Calculated properties

gadolinium oxide Gd2O3 (space group P-3m1), constrained to the La2O3 lattice; GGA-PBE; average nearest-neighbor distance: 2.441 Å; average distance from the Gd site to its 7 nearest neighbors: 2.541 Å
CIn2KSb (space group P4mm), (001) biaxial strain, ε = +3%; GGA-PBE; mean atomic volume: 30.0 A^3/atom